| Crystal | Space group | System | Method | Remark | Result |
|---|---|---|---|---|---|
| α-quartz GeO2 | P3_121 | B_i migration, path: the lowest for long-range travel along one line, charge +3 | r2SCAN meta-GGA | depends on the cell's size; a rival form or path lies close; not checked against measurements | migration volume (positive if pressure raises the barrier) -1.7 Å³; slope of the migration barrier with tensile biaxial strain in the (001) plane 47 meV/%; slope of the migration barrier with tensile strain under uniaxial stress along [100] (minimum over orientations) -5 meV/%; slope of the migration barrier with tensile strain under uniaxial stress along [100] (maximum over orientations) 44 meV/% |
| Si2N2O | Cmc21 | S migration by the interstitial mechanism, path: the lowest for long-range travel along one line, charge 0 | DFT (PBEsol) | a rival form or path lies close; not checked against measurements | migration volume (positive if pressure raises the barrier) 11.4 Å³; slope of the migration barrier with tensile biaxial strain in the (001) plane -221 meV/%; slope of the migration barrier with tensile strain under uniaxial stress along [100] -169 meV/% |
| zinc-blende InP | F-43m | Pt_i migration, path: the lowest for long-range travel, charge 0 | HSE06 hybrid DFT | the same calculation in r2SCAN missed its lab check | migration volume (positive if pressure raises the barrier) -2.5 Å³; slope of the migration barrier with tensile biaxial strain in the (001) plane (minimum over orientations) 8 meV/%; slope of the migration barrier with tensile biaxial strain in the (001) plane (maximum over orientations) 11 meV/%; slope of the migration barrier with tensile strain under uniaxial stress along [110] (minimum over orientations) -26 meV/%; slope of the migration barrier with tensile strain under uniaxial stress along [110] (maximum over orientations) 34 meV/% |
| C-type O3Y2 | - | V_O-mediated Cl_O diffusion, path: the lowest for long-range travel, charge +1 | HSE06 hybrid DFT | a change of spin could lower the barrier; a rival form or path lies close; not checked against measurements | migration volume (positive if pressure raises the barrier) 2.0 Å³; slope of the migration barrier with tensile biaxial strain in the (001) plane (minimum over orientations) -88 meV/%; slope of the migration barrier with tensile biaxial strain in the (001) plane (maximum over orientations) 50 meV/%; slope of the migration barrier with tensile strain under uniaxial stress along [110] (minimum over orientations) -98 meV/%; slope of the migration barrier with tensile strain under uniaxial stress along [110] (maximum over orientations) 83 meV/% |
| cubic Sc2O3 | Ia-3 | Mg migration by the vacancy mechanism, path: the lowest for long-range travel, on Sc's site, paired with a vacancy of Sc, charge -4 | HSE06 hybrid DFT | the pair may not be bound; a rival form or path lies close; not checked against measurements | migration volume (positive if pressure raises the barrier) 3.6 Å³; slope of the migration barrier with tensile biaxial strain in the (001) plane (minimum over orientations) -181 meV/%; slope of the migration barrier with tensile biaxial strain in the (001) plane (maximum over orientations) 86 meV/%; slope of the migration barrier with tensile strain under uniaxial stress along [110] (minimum over orientations) -95 meV/%; slope of the migration barrier with tensile strain under uniaxial stress along [110] (maximum over orientations) 56 meV/% |
| θ-Al2O3 | C2/m | Sn migration by the interstitial mechanism, path: the lowest for long-range travel along one line, charge 0 | HSE06 hybrid DFT | a rival form or path lies close; not checked against measurements | migration volume (positive if pressure raises the barrier) 3.3 Å³; slope of the migration barrier with tensile biaxial strain in the (001) plane 3 meV/%; slope of the migration barrier with tensile strain under uniaxial stress along [100] -26 meV/% |
| wurtzite BeO | - | V_Be-mediated Li_Be diffusion, path: the lowest for long-range travel within one plane, charge -3 | HSE06 hybrid DFT | the pair may not be bound; a rival form or path lies close; not checked against measurements | migration volume (positive if pressure raises the barrier) -0.6 Å³; slope of the migration barrier with tensile biaxial strain in the (001) plane -3 meV/%; slope of the migration barrier with tensile strain under uniaxial stress along [100] (minimum over orientations) -59 meV/%; slope of the migration barrier with tensile strain under uniaxial stress along [100] (maximum over orientations) 61 meV/% |
| α-CaF2 | - | V_Ca-mediated Sn_Ca diffusion, path: the lowest for long-range travel, charge 0 | r2SCAN meta-GGA | a rival form or path lies close; not checked against measurements | migration volume (positive if pressure raises the barrier) 16.4 Å³; slope of the migration barrier with tensile biaxial strain in the (001) plane (minimum over orientations) -190 meV/%; slope of the migration barrier with tensile biaxial strain in the (001) plane (maximum over orientations) -42 meV/%; slope of the migration barrier with tensile strain under uniaxial stress along [110] (minimum over orientations) -92 meV/%; slope of the migration barrier with tensile strain under uniaxial stress along [110] (maximum over orientations) 70 meV/% |
| BN | F-43m | Ni_i migration, path: the lowest for long-range travel, charge +2 | HSE06 hybrid DFT | a rival form or path lies close; not checked against measurements | migration volume (positive if pressure raises the barrier) 1.6 Å³; slope of the migration barrier with tensile biaxial strain in the (001) plane (minimum over orientations) -125 meV/%; slope of the migration barrier with tensile biaxial strain in the (001) plane (maximum over orientations) -33 meV/%; slope of the migration barrier with tensile strain under uniaxial stress along [110] (minimum over orientations) -164 meV/%; slope of the migration barrier with tensile strain under uniaxial stress along [110] (maximum over orientations) 137 meV/% |
| zinc-blende SZn | F-43m | V_Zn-mediated Cd_Zn diffusion, path: the lowest for long-range travel, charge -2 | HSE06 hybrid DFT | a rival form or path lies close; not checked against measurements | migration volume (positive if pressure raises the barrier) -2.7 Å³; slope of the migration barrier with tensile biaxial strain in the (001) plane (minimum over orientations) -29 meV/%; slope of the migration barrier with tensile biaxial strain in the (001) plane (maximum over orientations) 89 meV/%; slope of the migration barrier with tensile strain under uniaxial stress along [110] (minimum over orientations) -16 meV/%; slope of the migration barrier with tensile strain under uniaxial stress along [110] (maximum over orientations) 64 meV/% |
| rock-salt MgO | - | Fe_i migration, path: the lowest for long-range travel, charge +2 | r2SCAN meta-GGA | a rival form or path lies close; not checked against measurements | migration volume (positive if pressure raises the barrier) 0.8 Å³ |
| zinc-blende AlAs | F-43m | In_i migration, path: the lowest for long-range travel, charge +3 | DFT (PBEsol) | a rival form or path lies close; not checked against measurements | migration volume (positive if pressure raises the barrier) -1.8 Å³; slope of the migration barrier with tensile biaxial strain in the (001) plane (minimum over orientations) 8 meV/%; slope of the migration barrier with tensile biaxial strain in the (001) plane (maximum over orientations) 8 meV/%; slope of the migration barrier with tensile strain under uniaxial stress along [110] (minimum over orientations) -26 meV/%; slope of the migration barrier with tensile strain under uniaxial stress along [110] (maximum over orientations) 34 meV/% |